{"formula": "Sr5Cd3Sb3F7", "sg": "P4/nmm", "case": "carriers: holes", "xc": "HSE06 with spin-orbit coupling where it matters, averaged at 300 K, over all directions", "avg. mh* at the HSE06 level [m₀]": 0.36}